Calculated properties

| formula | system | method | remark | ²⁹Si isotropic hyperfine coupling constant [MHz] | b(²⁹Si) (A∥ = a + 2b) [MHz] |
|---|---|---|---|---|---|
| Si (elemental silicon) | V_Si defect, charge -1, spin 1/2, about C2v symmetry, nucleus: Si with 3 Si at 2.35 to 2.40 Å, with the most spin, mean of 2 alike | DD-PBE0 on HSE06 geometries | not the lowest state that a search found; the ground state is unsure; the isotropic part lacks core polarization | -337 | -22.7 |